Q: What does r2SCAN meta-GGA give for Ba₂PdCuSn₄ in Amm2, orthorhombic?
A: The shear modulus G is 29.7 GPa, the E-modulus is 75.4 GPa, the Poisson ratio (ν) is 0.27, the density ρ is 6.88 g/cm³, the B is 53.0 GPa and the Ranganathan–Ostoja-Starzewski anisotropy index is 0.34.

Task: estimate the r2SCAN meta-GGA result for Zn₃Ta₁₄S₂₄ in P1, triclinic.
Answer: 3d orbital population per Zn atom (occupied states) 10, occupied Zn 3d band centre relative to EF -8.73 eV, 5d orbital population per Ta atom (occupied states) 4.0, occupied Ta 5d band centre relative to EF -3.80 eV, 3p orbital population per S atom (occupied states) 4.5 and occupied S 3p band centre relative to EF -4.91 eV